First-principles data

Within r²SCAN+rVV10 with HSE06 band edges, CdP2(100) (Pna21) deposited on Bi2SiO5(110) (Cmc21), fit 2 is found to have an Ev(CdP2) - Ev(Bi2SiO5) of 1.50 eV and an Ec(CdP2) - Ec(Bi2SiO5) of -0.118 eV.
P-421m BaS3(100) on P42/mmc PtS(100), fit 3 was studied in r²SCAN+rVV10 with HSE06 band edges, where its Ev(BaS3) - Ev(PtS) equals -1.04 eV and its Ec(BaS3) - Ec(PtS) equals -0.155 eV.
Within r²SCAN+rVV10 with HSE06 band edges, Al2O3(01-12) (R-3c) deposited on Cr2O3(01-12) (R-3c), fit 2 is found to have an Ev(Al2O3) - Ev(Cr2O3) of -1.33 eV and an Ec(Al2O3) - Ec(Cr2O3) of 2.32 eV.
Within r²SCAN+rVV10 with HSE06 band edges, AlInAs2(100) (P-4m2) [zincblende (110)] deposited on BaTe2(101) (I4/mcm) is found to have an Ev(AlInAs2) - Ev(BaTe2) of -0.182 eV and an Ec(AlInAs2) - Ec(BaTe2) of 0.136 eV.
NdAlO3(10-14) (R-3c) deposited on CuInS2(110) (I-42d) was studied in r²SCAN+rVV10 with HSE06 band edges (remark: 4f levels left out), where its Ev(NdAlO3) - Ev(CuInS2) equals -3.00 eV and its Ec(NdAlO3) - Ec(CuInS2) equals 1.49 eV.
AlP(110) (F-43m) deposited on AlNbO4(20-1) (C2/m), fit 2 was studied in r²SCAN+rVV10 with HSE06 band edges, where its Ev(AlP) - Ev(AlNbO4) equals 1.93 eV and its Ec(AlP) - Ec(AlNbO4) equals -0.917 eV.
Within r²SCAN+rVV10 with HSE06 band edges, P63/mmc Zr2N2S(0001) on I41/amd GdVO4(100) (remark: 4f levels left out) is found to have an Ev(Zr2N2S) - Ev(GdVO4) of 3.02 eV and an Ec(Zr2N2S) - Ec(GdVO4) of -0.00458 eV.
Within r²SCAN+rVV10 with HSE06 band edges, ZnS(110) (F-43m) deposited on NaBr(100) (Fm-3m) is found to have an Ev(ZnS) - Ev(NaBr) of 0.556 eV and an Ec(ZnS) - Ec(NaBr) of -1.38 eV.
Within r²SCAN+rVV10 with HSE06 band edges, SrCO3(101) (Pnma) deposited on HfZrO4(001) (P-1) [baddeleyite (001)], fit 2 is found to have an Ev(SrCO3) - Ev(HfZrO4) of -0.105 eV and an Ec(SrCO3) - Ec(HfZrO4) of 0.929 eV.
Within r²SCAN+rVV10 with HSE06 band edges, AlAs(100) (F-43m) deposited on Te(10-10) (P3121) is found to have an Ev(AlAs) - Ev(Te) of -0.927 eV and an Ec(AlAs) - Ec(Te) of 0.641 eV.
Bi2Se3O10(100) (C2/c) deposited on ScTaO4(110) (P2/c) was studied in r²SCAN+rVV10 with HSE06 band edges, where its Ev(Bi2Se3O10) - Ev(ScTaO4) equals -0.800 eV and its Ec(Bi2Se3O10) - Ec(ScTaO4) equals -1.90 eV.
La4Ti3O12(01-12) (R-3) deposited on BaCO3(100) (Pnma) was studied in r²SCAN+rVV10 with HSE06 band edges, where its Ev(La4Ti3O12) - Ev(BaCO3) equals -0.0254 eV and its Ec(La4Ti3O12) - Ec(BaCO3) equals -1.79 eV.